Calculated properties

## Y2N (yttrium nitride) (space group #166)
DFT (r2SCAN) results
lattice constant a: 3.510 Å
lattice constant c: 17.68 Å
density: 5.064 g/cm³
mean distance to the nearest neighbour: 2.426 Å
shortest distance between two atoms: 2.426 Å